Calculated properties

[r²SCAN] CoIrTa₁₀ (C2/m): net magnetization = 0.1 μ_B/atom
[r²SCAN] ordered NiGa₀.₈Al₀.₂ (P4/mmm), (110)-oriented surface, 8.2 Å thick layer (remark: doubtful): density of states N(E) averaged over approximately E_F ± 0.2 eV = 0.565 states/eV per atom
[BEEF-vdW] In₄SnTe₅ (I4/mmm): density of states N(E) averaged over approximately E_F ± 0.2 eV = 0.513 states/eV per atom
[HSEsol] InO₄Ru (P2/c), (001)-oriented surface, 10.4 Å thick layer (remark: not the ground state): electron affinity (EA) = 5.2 eV
[rVV10] Ga8TeSe6S (P3m1): calculated E_gap (HOMO-LUMO) = 0.123 eV
[TASK] BrRhTe (C2/m), two-dimensional (2D) nanosheet, 2-layer: electron affinity (EA) = 4.0 eV
[MACE-MPA-0 (machine-learned potential)] MgN₄Zr₃ (I4/mmm): formation energy = -1.6 eV/atom
[HSE06] Cu₂Pt₃ (P3̄m1), Zn_{Cu}, 1-in-14 replacement: density of states N(E) averaged over approximately E_F ± 0.4 eV = 0.455 states/eV per atom